DFT results

crystal  symmetry  functional  result
Ba2PbWO6  Fm-3m  HSE06  computed least direct gap 2.74 eV
BeGa2GeN4  P3m1, #156  r2SCAN  energy of formation -0.54 eV per atom